Simulation summary

Crystal	Theory	Energy relative to the starting structure [eV]
Si: the Si(001) surface with 1 As, 1 P, 1 Si and 2 H added, structure f2236c	PBEsol	-0.40